{"formula": "a-InGaZnO4 (cooling rate 3 K/ps)", "case": "In atom (bonded to 5 O; 3.41 Å from the defect) at an O vacancy (charge +2; the missing O was bonded to 1 In and 2 Ga; nearest metals Ga at 2.4 Å, Zn at 2.7 Å, Ga at 2.7 Å, In at 2.8 Å and Zn at 2.8 Å)", "xc": "DFT-r2SCAN", "remark": "not checked against measurements; a learned potential made the glass; without the cell's charged background, about 0.2 eV higher per unit of positive charge; with the core hole its sign may differ", "initial-state ΔBE(In 1s) vs. the In mean in the defect-free film [eV]": 0.49, "initial-state contribution to the In 1s binding energy shift, referenced to the same atom with no defect present [eV]": 0.09}